## Pt2Se3Te (P3m1), at 0.5 GPa
HSE06+D3(BJ) results
calculated E_gap: 0.00 eV

## Fr4CuBr3 (#65)
DD-r²SCANH results
calculated E_gap: 3.64 eV

## Sc2PdAl6 (#164), fixed Y2PdAl6 cell
hybrid DFT (HSE06) results
calculated E_gap: 0.00 eV

## BaMnWO6 (#149), -1% axial strain in the [11-20] direction
evGW@r²SCAN results
calculated E_gap: 4.61 eV

## Y2CuLiC (#123)
DFT (r2SCAN) results
calculated E_gap: 0.00 eV

## SrS3 (#7)
hybrid DFT (HSE06) results
calculated E_gap: 2.27 eV

## BaSrCu2P2 (P-3m1)
hybrid DFT (HSE06) results
remark: doubtful
calculated E_gap: 0.31 eV

## Na2HgSiTe4 (I-42m)
HISS results
calculated E_gap: 1.38 eV

## KGeSb (P3m1)
DFT (r2SCAN) results
calculated E_gap: 0.32 eV

## GaAl2P3 (#156), P = 2 GPa
HSEsol results
calculated E_gap: 2.11 eV

## BaSrCdCl6 (#44)
hybrid DFT (HSE06) results
calculated E_gap: 4.22 eV

## Ga5Al2As4Sb3 (#160)
hybrid DFT (HSE06) results
calculated E_gap: 0.24 eV